DFT results

formula & symmetry & system & functional & remark & result \\
\hline
tetragonal TaW$_2$Mo$_4$ & I4mm & (110) slab, 4.5 Å film & HSE & - & WF 4.6 eV \\
tetragonal La$_3$AuGa$_2$ & P4/mmm & (110) slab, 5.3 Å film & GGA-PBEsol & - & WF 2.8 eV \\
monoclinic Ti$_2$AgAl$_3$ & C2/m & point defect $\mathrm{Cu_{Ag}}$, 1 in 6 & HSE & - & density of states N(E) averaged over approximately E$_F$ ± 0.4 eV 0.329 states/eV per atom \\
Sc2CdSe4 & I41/amd & Ti substituting for Sc, 1 in 8 & r²SCAN & - & substitution energy 1.8 eV \\
tetragonal LaAu$_2$Ge$_2$ & I4/mmm & neutral point defect $\mathrm{V_{Au}}$, 25-atom cell, from the pure elements & mBEEF & doubtful: it includes the strain energy of another functional's geometry & formation energy E$_f$ 0.8 eV \\
rhombohedral Sc$_6$IrO$_{12}$ & R$\bar{3}$ & - & r²SCAN & - & elastic-constant Debye temperature T$_D$ 578.1 K \\
monoclinic Co$_5$Pd$_2$ & C2/m & - & MEAM (force field) & - & mean atomic volume 12 Å3/atom \\
(11-20) RbK2Bi surface & P-6m2 & 15.4 Å thick & HISS+SOC & doubtful: the gap is so narrow that the bands may be crossed or inverted & calculated smallest valence-to-conduction band gap at the same k-point 0.090 eV \\
trigonal Ti$_2$SnO$_6$ & P$\bar{3}$1m & point defect $\mathrm{In_{Ti}}$, 1 in 6 & r2SCAN+D3(BJ) & - & total magnetic moment per cell 1 Bohr magnetons; maximum local spin moment 0.086 Bohr magnetons \\
tetragonal BaZn$_2$GeSi & I4mm & point defect $\mathrm{Sr_{Ba}}$, 1 in 5 & rVV10 & - & density of states N(E) averaged over approximately E$_F$ ± 0.4 eV 0.209 states/eV per atom \\
Y2Sc6Sb7As & Imm2 & - & HSE & - & calculated VBM–CBM gap 0.0 eV \\
cubic Hf3N4 & I-43d & Ir substituting for Hf, 1 in 12 & LDA & doubtful: it includes the strain energy of another functional's geometry & substitution energy 7.7 eV \\